Simulation summary

Crystal; Space group; Method; Result
Ga2ZrMg; P4/mmm, no. 123; r2SCAN; "intermediate principal plasma energy normalized to the largest 0.91; flat-surface solar absorptance 43 %; visible light transmission (VLT) at 10 nm film thickness 18 %; plasmonic figure of merit −ε′/ε″ at 633 nm 0.00; reflectivity at 633 nm 54 %; variation of reflectance R with polarisation at 633 nm 0 points"
La2BaO2; I4/mmm, no. 139; r2SCAN; "chroma 21; L* 60.3; color coordinate a* 2; color coordinate b* 21; flat-surface solar absorptance 64 %; visible light transmission (VLT) at 200 nm film thickness 0.00 %"